Simulation summary

tetragonal ZnTa2O6 (P4_2/mnm, tetragonal) by r²SCAN+rVV10 => magnetic moment 0.00 μB per atom
ZnCrF5 (C2/c) by r²SCAN+U (remark: the magnetic order is undecided) => magnetic moment 0.43 μB per atom